{"formula": "Ge dangling bond back-bonded to two Ge and one O near the HfO2/Ge(001) interface", "case": "0.4 Å into the Ge from interface 2, the lower (001) face of Ge against HfO2, total charge +1, reaction: Ge-H + H in a bond of the channel → bare Ge + H2", "xc": "HSE06 hybrid DFT", "remark": "one path at one site in one model; an end point may not be fully relaxed; may include a change elsewhere in the stack; the path dips below its start; not checked against measurements", "energy of the initial state with respect to a lone neutral dangling bond, a free H2 molecule and a hole at the Ge VBM [eV]": 0.16}
{"formula": "dangling bond of Ge3≡Ge• type near the Ge(001)/SiO2 interface", "case": "0.7 Å into the Ge from interface 1, total charge +1, reaction: Ge-H + H on an anion → bare Ge + H2", "xc": "r2SCAN meta-GGA", "remark": "one path at one site in one model; the reactants have a lower arrangement; not checked against measurements", "energy of the initial state with respect to a lone neutral dangling bond, a free H2 molecule and a hole at the Ge VBM [eV]": 0.38}
{"formula": "dangling bond of Ge3≡Ge• type near the Ge(001)/GeO2 interface", "case": "1.5 Å into the Ge from interface 2, total charge +1, reaction: Ge-H + H on an anion → bare Ge + H2", "xc": "HISS", "remark": "one path at one site in one model; the reactants have a lower arrangement; not checked against measurements", "energy of the initial state with respect to a lone neutral dangling bond, a free H2 molecule and a hole at the Ge VBM [eV]": -0.91}